DFT results

Compound  Case  Functional  Remark  Result
surface decomposition of AlBrI3* to AlI3* + Br* on the Al termination of Al3Ta(110)  -  harmonic transition-state theory on r2SCAN+rVV10//rev-vdW-DF2  the same calculation in rev-vdW-DF2 missed its lab check on barriers; a bond is so stretched that an adsorbate may be little more than its pieces  log10 of the forward rate constant in s⁻¹ (200 °C) 11.6; log10 of the forward rate constant in s⁻¹ (300 °C) 11.7; log10 of the forward rate constant in s⁻¹ (400 °C) 11.7
bond scission of adsorbed CH3C(CH)CHC(CH2)CH2 that gives CH3C(C)CHC(CH2)CH2* and H* on ruthenium (10-15)  -  harmonic transition-state theory on rev-vdW-DF2  this method missed its lab check on barriers  log10 of the forward rate constant in s⁻¹ (200 °C) 12.8; log10 of the forward rate constant in s⁻¹ (300 °C) 12.9; log10 of the forward rate constant in s⁻¹ (400 °C) 13.0; log10 of the backward rate constant in s⁻¹ (300 °C, per site at unit coverages) 5.8
elementary step SiClF2* → SiClF* + F* at the Ni/Si-terminated (111) surface of NiSi  -  harmonic transition-state theory on r2SCAN+rVV10//rev-vdW-DF2  the same calculation in rev-vdW-DF2 missed its lab check on barriers  log10 of the forward rate constant in s⁻¹ (200 °C) 5.9; log10 of the forward rate constant in s⁻¹ (300 °C) 7.0; log10 of the forward rate constant in s⁻¹ (400 °C) 7.8; log10 of the backward rate constant in s⁻¹ (300 °C, per site at unit coverages) 3.3
the reaction SiH2OCH(CH3)2* → CH3CH(CH3)O* + SiH2* on Si-terminated C49-TiSi2(021) (axes a < c < b)  -  harmonic transition-state theory on optB88-vdW//rev-vdW-DF2  the same calculation in rev-vdW-DF2 missed its lab check on barriers  log10 of the forward rate constant in s⁻¹ (200 °C) 8.8; log10 of the forward rate constant in s⁻¹ (300 °C) 9.5; log10 of the forward rate constant in s⁻¹ (400 °C) 9.9; log10 of the backward rate constant in s⁻¹ (300 °C, per site at unit coverages) 6.6
elementary step Ti(CH3)(NH)Cl3* → Ti(CH3)Cl3* + NH* on TiN(100) with mixed N/Ti termination  -  harmonic transition-state theory on rev-vdW-DF2  this method missed its lab check on barriers; the barrier may be too low, as DFT didn't follow the whole path  log10 of the forward rate constant in s⁻¹ (200 °C) -8.7; log10 of the forward rate constant in s⁻¹ (300 °C) -5.1; log10 of the forward rate constant in s⁻¹ (400 °C) -2.5; log10 of the backward rate constant in s⁻¹ (300 °C, per site at unit coverages) -0.3
the reaction CH2CHO* + O* → CHCHO* + OH* on Mo(321)  -  harmonic transition-state theory on rev-vdW-DF2  this method missed its lab check on barriers  log10 of the forward rate constant in s⁻¹ (200 °C, per site at unit coverages) -0.6; log10 of the forward rate constant in s⁻¹ (300 °C, per site at unit coverages) 1.8; log10 of the forward rate constant in s⁻¹ (400 °C, per site at unit coverages) 3.5; log10 of the backward rate constant in s⁻¹ (300 °C, per site at unit coverages) 4.1
elementary step Al(CH3)I* → AlI* + CH3* on Al3Sc(111) with mixed Al/Sc termination  -  harmonic transition-state theory on optB88-vdW//rev-vdW-DF2  the same calculation in rev-vdW-DF2 missed its lab check on barriers  log10 of the forward rate constant in s⁻¹ (200 °C) -0.6; log10 of the forward rate constant in s⁻¹ (300 °C) 1.6; log10 of the forward rate constant in s⁻¹ (400 °C) 3.1; log10 of the backward rate constant in s⁻¹ (300 °C, per site at unit coverages) 6.0
reaction Al(Me-amd)(CH3)2* → Al(Me-amd)(CH3)* + CH3* on Co(0001)  Me-amd: N,N'-dimethylacetamidinate  harmonic transition-state theory on rev-vdW-DF2  this method missed its lab check on barriers; an earlier saddle may be higher; only an estimate, as no saddle converged  log10 of the forward rate constant in s⁻¹ (200 °C) 9.0; log10 of the forward rate constant in s⁻¹ (300 °C) 9.5; log10 of the forward rate constant in s⁻¹ (400 °C) 9.8; log10 of the backward rate constant in s⁻¹ (300 °C, per site at unit coverages) 4.5; log10 of the reaction probability per collision from the gas (300 °C) 0.0
elementary step AlH(CH3)2* → Al(CH3)2* + H* at the Al/Ni-terminated (110) surface of NiAl  -  harmonic transition-state theory on optB88-vdW//rev-vdW-DF2  the same calculation in rev-vdW-DF2 missed its lab check on barriers  log10 of the forward rate constant in s⁻¹ (200 °C) 12.7; log10 of the forward rate constant in s⁻¹ (300 °C) 12.8; log10 of the forward rate constant in s⁻¹ (400 °C) 12.9; log10 of the backward rate constant in s⁻¹ (300 °C, per site at unit coverages) 11.7; log10 of the reaction probability per collision from the gas (300 °C) 0.0
Ta(NH)I5* + H* → Ta(NH)I4* + HI* on the N-terminated ε-TaN(10-11) surface  -  harmonic transition-state theory on optB88-vdW//rev-vdW-DF2  the same calculation in rev-vdW-DF2 missed its lab check on barriers; a pose with a barely broken bond is lower; the barrier may be far too high, as the path may not begin at the reactant's lowest pose; probably too high; only an estimate, as no saddle converged  log10 of the forward rate constant in s⁻¹ (200 °C, per site at unit coverages) -8.0; log10 of the forward rate constant in s⁻¹ (300 °C, per site at unit coverages) -3.9; log10 of the forward rate constant in s⁻¹ (400 °C, per site at unit coverages) -1.1
Hf(NH2)Cl3* + H* → Hf(NH2)Cl2* + HCl* step on the (100) surface of HfN with mixed Hf/N termination  -  harmonic transition-state theory on RPBE//rev-vdW-DF2  the program warned about an electronic state; freeing the products takes more than this barrier; a much lower path may exist; probably too high; only an estimate, as no saddle converged; a reactant or product has no intact minimum  log10 of the forward rate constant in s⁻¹ (200 °C, per site at unit coverages) -18.2; log10 of the forward rate constant in s⁻¹ (300 °C, per site at unit coverages) -12.4; log10 of the forward rate constant in s⁻¹ (400 °C, per site at unit coverages) -8.3
CH3CH2CH2CH3_ad → CH3CH2CH2CH2_ad + H_ad on Al-terminated γ-TiAl (110)  -  harmonic transition-state theory on RPBE//rev-vdW-DF2  the reactant is unbound in this method, so this means little  log10 of the forward rate constant in s⁻¹ (200 °C) -5.6; log10 of the forward rate constant in s⁻¹ (300 °C) -2.6; log10 of the forward rate constant in s⁻¹ (400 °C) -0.4
decomposition of surface-bound CHC(CH)NCH to surface-bound CHCCH and HCN on silicon-terminated CoSi2(111)  -  harmonic transition-state theory on rev-vdW-DF2  this method missed its lab check on barriers  log10 of the forward rate constant in s⁻¹ (200 °C) 4.2; log10 of the forward rate constant in s⁻¹ (300 °C) 5.8; log10 of the forward rate constant in s⁻¹ (400 °C) 6.9; log10 of the backward rate constant in s⁻¹ (300 °C, per site at unit coverages) 6.3
dissociation of adsorbed CO2 into adsorbed CO and an adsorbed O atom on Si-terminated PtSi(011) (axes b < a < c)  -  harmonic transition-state theory on r2SCAN+rVV10//rev-vdW-DF2  the same calculation in rev-vdW-DF2 missed its lab check on barriers  log10 of the forward rate constant in s⁻¹ (200 °C) 10.1; log10 of the forward rate constant in s⁻¹ (300 °C) 10.8; log10 of the forward rate constant in s⁻¹ (400 °C) 11.2; log10 of the reaction probability per collision from the gas (300 °C) -0.1
SiN* → N* + Si* on Rh(111)  -  harmonic transition-state theory on rev-vdW-DF2  this method missed its lab check on barriers  log10 of the forward rate constant in s⁻¹ (200 °C) 9.5; log10 of the forward rate constant in s⁻¹ (300 °C) 10.0; log10 of the forward rate constant in s⁻¹ (400 °C) 10.4; log10 of the backward rate constant in s⁻¹ (300 °C, per site at unit coverages) 5.9
bond scission of adsorbed CH3N(C)CH2CN(CH3)CH3 that gives CH3N(C)CH2CN(CH2)CH3* and H* on nickel (111)  -  harmonic transition-state theory on optB88-vdW//rev-vdW-DF2  the same calculation in rev-vdW-DF2 missed its lab check on barriers  log10 of the forward rate constant in s⁻¹ (200 °C) 5.2; log10 of the forward rate constant in s⁻¹ (300 °C) 6.6; log10 of the forward rate constant in s⁻¹ (400 °C) 7.7; log10 of the backward rate constant in s⁻¹ (300 °C, per site at unit coverages) 5.5